{"formula": "LiTlTiF₆", "sg": "P312", "xc": "PET-OMat-S (machine-learned potential)", "shear modulus (Hill average) [GPa]": 10.76, "Young's modulus (Hill average) [GPa]": 28.43, "elastic constant C11 [GPa]": 46.24, "elastic constant C12 [GPa]": 21.17, "elastic constant C13 [GPa]": 17.16, "elastic constant C33 [GPa]": 37.12}
{"formula": "ordered HgS₀.₄Se₀.₂Te₀.₄", "sg": "I4̄m2", "xc": "Stillinger-Weber (force field)", "shear modulus (Hill average) [GPa]": 16.75, "Young's modulus (Hill average) [GPa]": 45.30, "elastic constant C11 [GPa]": 70.37, "elastic constant C12 [GPa]": 36.23, "elastic constant C13 [GPa]": 44.36, "elastic constant C33 [GPa]": 70.65}
{"formula": "MgNi2Cu3", "sg": "P6/mmm", "xc": "HSE12s", "shear modulus (Hill average) [GPa]": 52.95, "Young's modulus (Hill average) [GPa]": 137.2, "elastic constant C11 [GPa]": 178.9, "elastic constant C12 [GPa]": 79.98, "elastic constant C13 [GPa]": 66.03, "elastic constant C33 [GPa]": 225.6}
{"formula": "SrAgSi", "sg": "I4̄m2", "xc": "PET-MAD-S 1.6 (machine-learned potential)", "shear modulus (Hill average) [GPa]": 24.88, "Young's modulus (Hill average) [GPa]": 64.71, "elastic constant C11 [GPa]": 83.93, "elastic constant C12 [GPa]": 26.82, "elastic constant C13 [GPa]": 44.67, "elastic constant C33 [GPa]": 91.90}
{"formula": "NaLaGeO₄", "sg": "P4/nmm", "xc": "PET-OMat-S (machine-learned potential)", "shear modulus (Hill average) [GPa]": 61.35, "Young's modulus (Hill average) [GPa]": 156.5, "elastic constant C11 [GPa]": 203.7, "elastic constant C12 [GPa]": 84.16, "elastic constant C13 [GPa]": 73.75, "elastic constant C33 [GPa]": 176.8}
{"formula": "AgCuIn₂", "sg": "Amm2", "xc": "PET-OMat-S (machine-learned potential)", "shear modulus (Hill average) [GPa]": 15.86, "Young's modulus (Hill average) [GPa]": 43.80, "Poisson's ratio (Hill average)": 0.381, "longitudinal speed of sound in a polycrystal [km/s]": 3.148, "transverse speed of sound in a polycrystal [km/s]": 1.382, "elastic Debye temperature [K]": 171.0}
{"formula": "ordered PbS₀.₂Se₀.₈", "sg": "C2/m", "xc": "PET-MAD-S 1.6 (machine-learned potential)", "shear modulus (Hill average) [GPa]": 22.96, "Young's modulus (Hill average) [GPa]": 59.60, "Poisson's ratio (Hill average)": 0.298, "longitudinal speed of sound in a polycrystal [km/s]": 3.171, "transverse speed of sound in a polycrystal [km/s]": 1.702, "elastic Debye temperature [K]": 184.2}
{"formula": "NbAu₂Ag", "sg": "P4/mmm", "xc": "PET-OMAD-S (machine-learned potential)", "shear modulus (Hill average) [GPa]": 38.61, "Young's modulus (Hill average) [GPa]": 106.6, "elastic constant C11 [GPa]": 181.4, "elastic constant C12 [GPa]": 122.1, "elastic constant C13 [GPa]": 137.1, "elastic constant C33 [GPa]": 185.4}
{"formula": "ordered Mg₀.₅Cd₀.₅S₀.₂₅Se₀.₇₅", "sg": "P3m1", "xc": "PET-MAD-S 1.6+D3(BJ) (machine-learned potential)", "shear modulus (Hill average) [GPa]": 16.75, "Young's modulus (Hill average) [GPa]": 45.44, "elastic constant C11 [GPa]": 76.71, "elastic constant C12 [GPa]": 43.54, "elastic constant C13 [GPa]": 38.26, "elastic constant C33 [GPa]": 79.60}
{"formula": "ordered K₀.₅Rb₀.₅AlTe₂", "sg": "P2/m", "xc": "PET-OMAD-S (machine-learned potential)", "shear modulus (Hill average) [GPa]": 3.83, "Young's modulus (Hill average) [GPa]": 10.33, "Poisson's ratio (Hill average)": 0.348, "longitudinal speed of sound in a polycrystal [km/s]": 2.025, "transverse speed of sound in a polycrystal [km/s]": 0.977, "elastic Debye temperature [K]": 99.37}
{"formula": "Cs₂SbOF₅", "sg": "I4mm", "xc": "DFT (PBEsol)", "shear modulus (Hill average) [GPa]": 5.27, "Young's modulus (Hill average) [GPa]": 14.04, "elastic constant C11 [GPa]": 21.13, "elastic constant C12 [GPa]": 10.93, "elastic constant C13 [GPa]": 10.14}
{"formula": "AgIr₂CuAl₄", "sg": "P4mm", "xc": "PET-OMat-S (machine-learned potential)", "shear modulus (Hill average) [GPa]": 43.35, "Young's modulus (Hill average) [GPa]": 117.5, "elastic constant C11 [GPa]": 249.4, "elastic constant C12 [GPa]": 90.26, "elastic constant C13 [GPa]": 116.6, "elastic constant C33 [GPa]": 133.2}
{"formula": "SnPbScI₇", "sg": "Cm", "xc": "DFT (PBEsol)", "shear modulus (Hill average) [GPa]": 8.56, "Young's modulus (Hill average) [GPa]": 21.00, "Poisson's ratio (Hill average)": 0.226, "longitudinal speed of sound in a polycrystal [km/s]": 2.095, "transverse speed of sound in a polycrystal [km/s]": 1.246}
{"formula": "Ba4SeSH4", "sg": "Cmmm", "xc": "DFT (PBEsol)", "shear modulus (Hill average) [GPa]": 18.00, "Young's modulus (Hill average) [GPa]": 46.83, "highest zone-centre vibration of the computed cell [cm⁻¹]": 883.7, "energy of mixing from Ba2SeH2 and Ba2SH2 in the I4/mmm structure [meV/atom]": 3.753, "Poisson's ratio (Hill average)": 0.301, "longitudinal speed of sound in a polycrystal [km/s]": 3.589}
{"formula": "ordered In₀.₂₅Ga₀.₆₂₅Al₀.₁₂₅As", "sg": "P3m1", "xc": "PET-MAD-S 1.6 (machine-learned potential)", "shear modulus (Hill average) [GPa]": 35.37, "Young's modulus (Hill average) [GPa]": 89.14, "elastic constant C11 [GPa]": 111.9, "elastic constant C12 [GPa]": 41.65, "elastic constant C13 [GPa]": 28.06, "elastic constant C33 [GPa]": 138.0}
{"formula": "LaPdGa₅", "sg": "P4/mmm", "xc": "PET-OMAD-S (machine-learned potential)", "shear modulus (Hill average) [GPa]": 39.45, "Young's modulus (Hill average) [GPa]": 101.4, "elastic constant C11 [GPa]": 141.9, "elastic constant C12 [GPa]": 31.07, "elastic constant C13 [GPa]": 56.78, "elastic constant C33 [GPa]": 136.3}
{"formula": "Mg2Ir2Al", "sg": "Immm", "xc": "MACE-MPA-0 (machine-learned potential)", "shear modulus (Hill average) [GPa]": 52.37, "Young's modulus (Hill average) [GPa]": 137.3, "Poisson's ratio (Hill average)": 0.311, "longitudinal speed of sound in a polycrystal [km/s]": 4.623, "transverse speed of sound in a polycrystal [km/s]": 2.423, "elastic Debye temperature [K]": 313.0}
{"formula": "SrBi₂S₄", "sg": "Cmcm", "xc": "PET-OMat-S (machine-learned potential)", "shear modulus (Hill average) [GPa]": 22.77, "Young's modulus (Hill average) [GPa]": 59.95, "Poisson's ratio (Hill average)": 0.316, "longitudinal speed of sound in a polycrystal [km/s]": 3.887, "transverse speed of sound in a polycrystal [km/s]": 2.014, "elastic Debye temperature [K]": 224.3}
{"formula": "Sc₄InGaN₆", "sg": "C2/m", "xc": "PET-OMat-S (machine-learned potential)", "shear modulus (Hill average) [GPa]": 116.5, "Young's modulus (Hill average) [GPa]": 289.6, "Poisson's ratio (Hill average)": 0.242, "longitudinal speed of sound in a polycrystal [km/s]": 7.978, "transverse speed of sound in a polycrystal [km/s]": 4.653, "elastic Debye temperature [K]": 680.2}
{"formula": "Ti₄VIr₃", "sg": "I4/mmm", "xc": "PET-OMat-S (machine-learned potential)", "shear modulus (Hill average) [GPa]": 81.01, "Young's modulus (Hill average) [GPa]": 214.1, "elastic constant C11 [GPa]": 313.7, "elastic constant C12 [GPa]": 136.7, "elastic constant C13 [GPa]": 141.6, "elastic constant C33 [GPa]": 335.9}
{"formula": "BiSb₃P₄Te₄", "sg": "P1", "xc": "DFT-LDA", "shear modulus (Hill average) [GPa]": 12.26, "Young's modulus (Hill average) [GPa]": 31.00, "Poisson's ratio (Hill average)": 0.265}
{"formula": "Hg₂Cd₄TeSSe₄", "sg": "Cm", "xc": "PET-OMat-S (machine-learned potential)", "shear modulus (Hill average) [GPa]": 14.24, "Young's modulus (Hill average) [GPa]": 38.44, "highest zone-centre vibration of the computed cell [cm⁻¹]": 241.9, "energy of mixing from HgCd2SSe2 and HgCd2TeSe2 in the P3m1 structure [meV/atom]": 0.758, "Poisson's ratio (Hill average)": 0.349, "longitudinal speed of sound in a polycrystal [km/s]": 3.200}
{"formula": "ordered Ga₀.₅Al₀.₅As₀.₇₅Sb₀.₂₅", "sg": "Amm2", "xc": "DFT (PBEsol)", "shear modulus (Hill average) [GPa]": 36.40, "Young's modulus (Hill average) [GPa]": 91.84, "Poisson's ratio (Hill average)": 0.262, "Vickers hardness (empirical estimate) [GPa]": 5.496, "longitudinal speed of sound in a polycrystal [km/s]": 4.938, "transverse speed of sound in a polycrystal [km/s]": 2.806}
{"formula": "Li₂ZnSiS₄", "sg": "I4̄2m", "xc": "PET-OMAD-S (machine-learned potential)", "shear modulus (Hill average) [GPa]": 20.95, "Young's modulus (Hill average) [GPa]": 54.94, "elastic constant C11 [GPa]": 73.82, "elastic constant C12 [GPa]": 47.91, "elastic constant C13 [GPa]": 33.22, "elastic constant C33 [GPa]": 65.13}